1. bare (001) surface of the monoclinic polymorph of HfO₂, ordered monolayer of the alcohol C12H26O (R-OH → RO* + H*, R = dodecyl, H* on a surface anion), molecular coverage 2.53 nm⁻², 2 per periodic cell: rev-vdW-DF2 (remark: includes a rearrangement of the surface) no. of gauche bonds in tails 0 per cell, mean molecule–substrate bond count 1.5 per molecule, mean molecule–substrate oxygen–hafnium bond distance 2.09 angstrom
2. uncoated Cu₂O(111) substrate, ordered monolayer of the alcohol C10H5F17O (R-OH → RO* + H*, R = 1H,1H,2H,2H-perfluorodecyl, H* on a surface anion), molecular coverage 3.23 nm⁻², 1 per periodic cell: rev-vdW-DF2 (remark: a non-stoichiometric surface may be more stable; protons moved, so the layer isn't quite the equation's product; includes a rearrangement of the surface) no. of gauche bonds in tails 0 per cell, mean molecule–substrate bond count 1 per molecule, d(O_mol–Cu_surf) 1.95 angstrom
3. pristine (110) facet of Mo, ordered monolayer of the phosphonic acid C4H11O3P (R-PO(OH)2 → RPO3H* + ½ H2, R = butyl), molecular coverage 4.77 nm⁻², 1 per periodic cell: rev-vdW-DF2 no. of gauche bonds in tails 0 per cell, mean molecule–substrate bond count 3 per molecule, mean molecule–substrate oxygen–molybdenum bond distance 2.26 angstrom
4. pristine (111) facet of Cu, ordered monolayer of the phosphonic acid C18H39O3P (R-PO(OH)2 → RPO3H* + ½ H2, R = octadecyl), molecular coverage 4.55 nm⁻², 1 per periodic cell: rev-vdW-DF2 no. of gauche bonds in tails 0 per cell, mean molecule–substrate bond count 2 per molecule, mean molecule–substrate oxygen–copper bond distance 2.06 angstrom
5. clean (101) facet of anatase-phase TiO₂, ordered monolayer of the thiol C8H18S (R-SH → RS* + H*, R = octyl, H* on a surface anion), molecular coverage 2.58 nm⁻², 1 per periodic cell: rev-vdW-DF2 (remark: protons moved, so the layer isn't quite the equation's product) no. of gauche bonds in tails 0 per cell, mean molecule–substrate bond count 1 per molecule, d(S_mol–Ti_surf) 2.70 angstrom
6. pristine α-Al₂O₃(0001), ordered monolayer of the phosphonic acid C11H25O4P (R-PO(OH)2 → RPO3H* + H*, R = 11-hydroxyundecyl, H* on a surface anion), molecular coverage 3.41 nm⁻², 2 per periodic cell: rev-vdW-DF2 (remark: protons moved, so the layer isn't quite the equation's product; includes a rearrangement of the surface) no. of gauche bonds in tails 0 per cell, mean molecule–substrate bond count 2 per molecule, mean molecule–substrate oxygen–aluminum bond distance 1.79 angstrom
7. pristine (110) facet of W, ordered monolayer of the carboxylic acid C12H24O2 (R-COOH → RCOO* + ½ H2, R = undecyl), molecular coverage 4.72 nm⁻², 1 per periodic cell: rev-vdW-DF2 no. of gauche bonds in tails 0 per cell, mean molecule–substrate bond count 2 per molecule, mean molecule–substrate oxygen–tungsten bond distance 2.10 angstrom
8. pristine (0001) facet of Ru, ordered monolayer of the phosphonic acid C11H25O3P (R-PO(OH)2 → RPO3H* + ½ H2, R = undecyl), molecular coverage 3.17 nm⁻², 1 per periodic cell: rev-vdW-DF2 no. of gauche bonds in tails 0 per cell, mean molecule–substrate bond count 3 per molecule, mean molecule–substrate oxygen–ruthenium bond distance 2.24 angstrom
9. pristine (111) facet of Au, ordered monolayer of the thiol C4H10S (R-SH → RS* + ½ H2, R = butyl), molecular coverage 3.92 nm⁻², 2 per periodic cell: rev-vdW-DF2 (remark: without the metal adatoms that real thiolates bind; without the herringbone reconstruction) no. of gauche bonds in tails 0 per cell, mean molecule–substrate bond count 2 per molecule, mean molecule–substrate sulfur–gold bond distance 2.48 angstrom
10. bare (-111) surface of the monoclinic polymorph of ZrO₂, ordered monolayer of the carboxylic acid C11H5F17O2 (R-COOH → RCOO* + H*, R = 1H,1H,2H,2H-perfluorodecyl, H* on a surface anion), molecular coverage 3.38 nm⁻², 3 per periodic cell: rev-vdW-DF2 no. of gauche bonds in tails 1 per cell, mean molecule–substrate bond count 2 per molecule, mean molecule–substrate oxygen–zirconium bond distance 2.26 angstrom
11. hydroxylated (0001) surface of α-quartz SiO₂ (geminal silanols, 9.7 OH/nm²), ordered monolayer of the silanetriol C12H25F3O3Si (O-H* + R-Si(OH)3 → O-Si(OH)2R* + H2O, R = 12,12,12-trifluorododecyl), molecular coverage 4.87 nm⁻², 1 per periodic cell: rev-vdW-DF2 (remark: the silanes aren't cross-linked; includes a rearrangement of the surface) no. of gauche bonds in tails 0 per cell, mean molecule–substrate bond count 1 per molecule, d(Si_mol–O_surf) 1.64 angstrom
12. pristine (111) facet of Rh, ordered monolayer of the thiol C18H38S (R-SH → RS* + ½ H2, R = octadecyl), molecular coverage 5.36 nm⁻², 1 per periodic cell: rev-vdW-DF2 no. of gauche bonds in tails 0 per cell, mean molecule–substrate bond count 3 per molecule, mean molecule–substrate sulfur–rhodium bond distance 2.45 angstrom
13. bare rutile SnO2(110), ordered monolayer of the thiol C4H10S (R-SH → RS* + H*, R = butyl, H* on a surface anion), 2.33 molecules per nm², 1 per cell: rev-vdW-DF2 (remark: sensitive to the slab's thickness) no. of gauche bonds in tails 0 per cell, mean molecule–substrate bond count 1 per molecule, d(S_mol–Sn_surf) 2.49 angstrom
14. bare wurtzite ZnO(10-10), ordered monolayer of the phosphonic acid C12H27O3P (R-PO(OH)2 → RPO3H* + H*, R = dodecyl, H* on a surface anion), molecular coverage 3.98 nm⁻², 2 per periodic cell: rev-vdW-DF2 (remark: a proton has passed between the heads, so the equation gives their average form) no. of gauche bonds in tails 0 per cell, mean molecule–substrate bond count 1.5 per molecule, mean molecule–substrate oxygen–zinc bond distance 1.94 angstrom
15. pristine (111) facet of Ir, ordered monolayer of the thiol C12H26S (R-SH → RS* + ½ H2, R = dodecyl), molecular coverage 4.49 nm⁻², 2 per periodic cell: rev-vdW-DF2 no. of gauche bonds in tails 0 per cell, mean molecule–substrate bond count 2.5 per molecule, mean molecule–substrate sulfur–iridium bond distance 2.47 angstrom
16. bare (001) surface of the monoclinic polymorph of WO₃, ordered monolayer of the phosphonic acid C10H6F17O3P (R-PO(OH)2 → RPO3H* + H*, R = 1H,1H,2H,2H-perfluorodecyl, H* on a surface anion), molecular coverage 1.84 nm⁻², 1 per periodic cell: rev-vdW-DF2 (remark: protons moved, so the layer isn't quite the equation's product) no. of gauche bonds in tails 0 per cell, mean molecule–substrate bond count 1 per molecule, d(O_mol–W_surf) 2.14 angstrom
17. uncoated TiN(100) substrate, ordered monolayer of the thiol C12H26S (R-SH → RS* + ½ H2, R = dodecyl), molecular coverage 3.2 nm⁻², 2 per periodic cell: rev-vdW-DF2 no. of gauche bonds in tails 0 per cell, mean molecule–substrate bond count 2 per molecule, mean molecule–substrate sulfur–titanium bond distance 2.64 angstrom